{"formula": "MoTaS₂Se₂", "sg": "P-6m2, No. 187", "case": "+1.2% equibiaxial strain in (0001)", "xc": "PBE+D3(BJ)", "N(E) within ~0.2 eV of EF [states/eV per atom]": 0.451, "E(ε) − E(0) [meV per atom]": 4.089, "average in-plane stress (tensile positive) [GPa]": 2.778}
{"formula": "RuPdPt₂Ge₂Si₂", "sg": "Pm, No. 6", "xc": "AM05", "N(E) within ~0.2 eV of EF [states/eV per atom]": 0.306}
{"formula": "SnTaSe₄", "case": "nanosheet", "xc": "DFT (r2SCAN)", "N(E) within ~0.2 eV of EF [states/eV per atom]": 0.423}
{"formula": "CaIrO3", "sg": "I4/mcm", "xc": "DFT (LDA)", "N(E) within ~0.2 eV of EF [states/eV per atom]": 0.499}
{"formula": "WTaN", "sg": "P3m1, No. 156", "xc": "LAK", "N(E) within ~0.2 eV of EF [states/eV per atom]": 0.595, "average electron speed at the Fermi level [10⁵ m/s]": 5.993}
{"formula": "IrPtNi2Si4", "sg": "Pm", "case": "+0.5% uniaxial strain along [001]", "xc": "DFT (PBEsol)", "N(E) within ~0.2 eV of EF [states/eV per atom]": 0.270, "E(ε) − E(0) [meV per atom]": 0.200, "uniaxial stress σ (positive in tension) [GPa]": 0.946}
{"formula": "ScTiLa₂O₆", "sg": "P4/mmm, No. 123", "xc": "DFT (PBEsol)", "N(E) within ~0.2 eV of EF [states/eV per atom]": 0.396}
{"formula": "MoRu", "sg": "P-3m1", "xc": "WC", "N(E) within ~0.2 eV of EF [states/eV per atom]": 1.052}